PBE0-D3(BJ)/SMD//B3LYP-D4 run on Cl⁻-induced Al–O bond scission in the Al2O3 model cluster Al(OH)2(H2O)-OAl(OH)2(H2O) in water, microsolvated by 3 extra waters, 1 mol/L etchant, metal binds the entering ligand first (remark: this method missed its lab check; includes the metal's uptake of water; the metal may hold too few waters; forms with a further bridge, which can be much lower, were left out) finished: Gibbs energy of the intermediate relative to the separated reactants (with the bond whole and a new group other than water on the metal, 25 °C) = 1.0 kJ/mol, Gibbs energy of the product complex relative to the separated reactants (25 °C) = 9.8 kJ/mol
PBE0-D3(BJ)/SMD//B3LYP-D4 run on aqueous reaction of water with the GaAs model cluster Ga(OH)2(H2O)-AsH2 that breaks the Ga–As bond, +4 explicit H2O, pure H2O, hydrolysis (remark: this method missed its lab check; includes the metal's uptake of water; the metal may hold too few waters) finished: Gibbs energy of the intermediate relative to the separated reactants (with the bond whole and no new group other than water on the metal, 25 °C) = 20.6 kJ/mol